MgCd₂Cl₆, neutral vacancy on the Cl sublattice (next to 1 Cd and 2 Mg) in a sheet, 27-atom supercell by PBEsol+SOC => net μ_spin per cell 1 μ_B, maximum site-projected spin moment 0.275 μ_B, largest single-atom μ_orb (magnitude) 0.002 μ_B
LaY3Sc4Pt8 in I4/mmm by r2SCAN (remark: doubtful) => alloy formation enthalpy from the P4/mmm parent compounds YScPt₂ and LaScPt₂ 6.534 meV atom⁻¹